Na2UTeO7 (Ama2) / DFT (r2SCAN) / frequency of the highest polar LO mode: 852 1/cm
MgTi2O5 (P21) / DFT (r2SCAN) / vibrational frequency with the highest IR intensity: 464 1/cm / band strength A of the most intense IR absorption: 708 km/mol / sum of infrared (IR) band intensities: 11467 km/mol / frequency of the highest polar LO mode: 897 1/cm
CoAl2Cr3S8 (R3m), at 300 kelvin / DFT (r2SCAN) / Λ_median of heat-carrying phonons: 140 nm / median heat-carrier speed: 3.6 km s⁻¹ / median phonon scattering time for heat-carrying modes: 28 ps
Fe3GaGe2 (P6/mmm) / DFT (r2SCAN) / S11 + S12 at 0 K: 3.22 1/TPa / compliance coefficient S13 (0 K): -0.61 1/TPa / compliance coefficient S33 (0 K): 4.13 1/TPa
CdAlBiTe (R3m), mobile electrons / HSE06 with spin–orbit coupling / Seebeck coefficient S at T = 300 K and doping concentration 1e+18 cm⁻³: -71 μV K⁻¹ / Seebeck coefficient S at T = 300 K and doping concentration 1e+19 cm⁻³: -34 μV K⁻¹
SrZnBi2 (I4/mmm), holes / r²SCAN with spin–orbit coupling (remark: The undoped crystal's own electrons and holes change the coefficient by 10 μV/K or more up to 10²⁰ per cm³ at 300 K, up to 10²¹ at 600 K and up to 10²¹ at 900 K, and the second set's often at heavier doping and lower temperature too. Those values, of which some even have their sign reversed, hang on the overlap, and on giving electrons and holes the same relaxation time. r2SCAN can close a real gap. HSE06 gives these bands no gap) / Seebeck coefficient S at T = 600 K and doping concentration 1e+18 cm⁻³: -46 μV K⁻¹ / Seebeck coefficient S at T = 600 K and doping concentration 1e+19 cm⁻³: -45 μV K⁻¹ / Seebeck coefficient S at T = 600 K and doping concentration 1e+20 cm⁻³: -32 μV K⁻¹ / Seebeck coefficient S at T = 600 K and doping concentration 1e+21 cm⁻³: 36 μV K⁻¹
BaNiO3-type BaZrSe3, mobile electrons / HSE06 with spin–orbit coupling / Seebeck coefficient S at T = 300 K and doping concentration 1e+18 cm⁻³: -14 μV K⁻¹ / Seebeck coefficient S at T = 300 K and doping concentration 1e+19 cm⁻³: -111 μV K⁻¹ / Seebeck coefficient S at T = 300 K and doping concentration 1e+20 cm⁻³: -47 μV K⁻¹
Sr2YNbO6 (P21/c) / DFT (r2SCAN) / VBM shift per unit temperature at 300 K excluding lattice expansion: 0.46 meV/K / shift of the valence band top due to zero-point vibrations in a fixed cell: 386 meV / fixed-lattice ΔE_VBM(300 K): 469 meV
K3BAs2 (C2/c), at 300 kelvin / r²SCAN+rVV10 / Λ_median of heat-carrying phonons: 15 nm / median heat-carrier speed: 2.2 km s⁻¹ / median phonon scattering time for heat-carrying modes: 6.4 ps
tetragonal SrTiO3 (I4/mcm), holes / HSE06 with spin–orbit coupling / Seebeck coefficient S at T = 900 K and doping concentration 1e+18 cm⁻³: 844 μV K⁻¹ / Seebeck coefficient S at T = 900 K and doping concentration 1e+19 cm⁻³: 645 μV K⁻¹ / Seebeck coefficient S at T = 900 K and doping concentration 1e+20 cm⁻³: 447 μV K⁻¹ / Seebeck coefficient S at T = 900 K and doping concentration 1e+21 cm⁻³: 251 μV K⁻¹
BaAg2ZrS4 (I222), mobile electrons / r²SCAN with spin–orbit coupling (remark: The undoped crystal's own electrons and holes change the coefficient by 10 μV/K or more up to 10¹⁸ per cm³ at 900 K, and the second set's often at heavier doping and lower temperature too. Those values hang on the gap, and on giving electrons and holes the same relaxation time. r2SCAN usually makes a gap too narrow. HSE06 gives these bands a gap of 1.59 eV) / Seebeck coefficient S at T = 900 K and doping concentration 1e+18 cm⁻³: -655 μV K⁻¹ / Seebeck coefficient S at T = 900 K and doping concentration 1e+19 cm⁻³: -501 μV K⁻¹ / Seebeck coefficient S at T = 900 K and doping concentration 1e+20 cm⁻³: -308 μV K⁻¹ / Seebeck coefficient S at T = 900 K and doping concentration 1e+21 cm⁻³: -140 μV K⁻¹
PNF2 (Cmc21), mobile electrons / HSE06 with spin–orbit coupling / maximum S²σ/τ at 300 K: 20 ×10¹⁰ W/(m K² s) / maximum S²σ/τ at 600 K: 43 ×10¹⁰ W/(m K² s) / maximum S²σ/τ at 900 K: 66 ×10¹⁰ W/(m K² s)